According to r2SCAN on HSE06 geometries, a gold substitutional on silicon (Au_Si) in 4H-carborundum (4H polytype, charge 0, spin 3/2, on the hexagonal site of Si, about C3v symmetry, nucleus: C with 4 Si at 1.87 to 1.89 Å, 4.8 Å from the atom with the most spin, mean of 3 alike) has a net spin on the atom (in its Voronoi cell) of 0.028 electrons. According to HSE, a defect pair of a zirconium substitutional on hafnium and an yttrium substitutional on hafnium (Zr_Hf–Y_Hf) in monoclinic hafnium dioxide (charge 0, spin 1/2, about C1 symmetry, nucleus: Hf with 7 O at 2.05 to 2.18 Å, 2.16 Å from the atom with the most spin) has a net spin on the atom (in its Voronoi cell) of -0.014 electrons, a net s spin on the atom (in its PAW sphere) of -0.001 electrons, a net p spin on the atom (in its PAW sphere) of -0.001 electrons and a net d spin on the atom (in its PAW sphere) of -0.014 electrons.